Computed values

At the PET-OMat-S (machine-learned potential) level, a neutral tellurium monovacancy (next to 2 Nb and 1 Re) in NbReS2Te2 [Imm2] (36-atom simulation cell, with respect to the elemental phases) shows a formation energy of 1.77 eV.
According to r2SCAN+rVV10, a neutral cobalt-on-gallium antisite (8-fold site) in Co4FeGa3 [P4/mmm] (32-atom simulation cell, with respect to the elemental phases) (remark: doubtful) has a formation energy of 0.59 eV.
According to rVV10, a neutral S vacancy (site 4 of 5) in Mo3SnS5Se3 [P3m1] (36-atom cell, from the pure elements) (remark: doubtful: the cells may differ in a second way, such as a distortion that only some of them made, so their differences needn't come from the stated change) has a formation energy of -0.90 eV.
According to HSE, a neutral tin monovacancy in Au5Sb2Sn2 [C2/m] (27-atom simulation cell, with respect to the elemental phases) (remark: doubtful: it includes the strain energy of another functional's geometry) has a formation energy of 0.66 eV.